Simulation summary

1. CoZn5Ti6N2 (space group Cm), dopants close together: r²SCAN density of states within about 0.4 eV of the Fermi energy 0.682 states/eV per atom, pairwise interaction energy ΔE_int (positive = repulsive) -0.290 eV
2. CaY2Cu2Al7 (space group R-3m), Ga substituting for Al (6-fold site), 1 in 28: r²SCAN density of states within about 0.4 eV of the Fermi energy 0.368 states/eV per atom
3. Ga2Sc6O (space group Fm-3m), neutral N interstitial, 36 atoms per supercell: AM05 density of states within about 0.4 eV of the Fermi energy 0.877 states/eV per atom
4. La2Pd3AuSb4 (space group C222), Pb substituting for Sb (site 2 of 3), 1 in 12: optB88-vdW density of states within about 0.4 eV of the Fermi energy 0.407 states/eV per atom
5. Pt2Zr2Mg (space group P4/mbm), neutral vacancy on the Pt sublattice, 30 atoms per supercell: vdW-DF2 density of states within about 0.4 eV of the Fermi energy 0.743 states/eV per atom
6. CsCl-type PdCa, neutral H interstitial, 32 atoms per supercell: r²SCAN density of states within about 0.4 eV of the Fermi energy 0.334 states/eV per atom
7. LaMg2Si2 (space group P4/mmm), Zn substituting for Si, 1/16 substitution: r²SCAN density of states within about 0.4 eV of the Fermi energy 0.320 states/eV per atom
8. Mo3VS4Te4 (space group Pm), Cl substituting for Te (site 3 of 4), 1 in 8: BEEF-vdW density of states within about 0.4 eV of the Fermi energy 0.508 states/eV per atom
9. GaZnTiZr (space group I-4m2): r2SCAN+SOC density of states within about 0.4 eV of the Fermi energy 0.720 states/eV per atom
10. Cu2AgPt9 (space group P4/mmm): optPBE-vdW density of states within about 0.4 eV of the Fermi energy 0.853 states/eV per atom
11. BaRuRhP2 (space group I-4m2): GGA-PBEsol density of states within about 0.4 eV of the Fermi energy 0.400 states/eV per atom
12. Ni2Pt2Co (space group R3m): r²SCAN density of states within about 0.4 eV of the Fermi energy 0.964 states/eV per atom, spin polarization near EF -62.95 %, max. atomic spin moment ms 2.107 μB
13. CdRh2Ba (space group Pmmn): r2SCAN+D3(BJ) density of states within about 0.4 eV of the Fermi energy 0.844 states/eV per atom
14. majindeite (Mo3Mg2O8), W substituting for Mo, 1/6 substitution: vdW-DF2 (remark: doubtful: a label or description may not fit the structure that was computed) density of states within about 0.4 eV of the Fermi energy 0.071 states/eV per atom
15. ZrBi (space group P213), (001) surface, 8.6 Å film: GGA-PBEsol density of states within about 0.4 eV of the Fermi energy 0.709 states/eV per atom
16. Pt4PdS8 (space group R-3m): LDA density of states within about 0.4 eV of the Fermi energy 0.183 states/eV per atom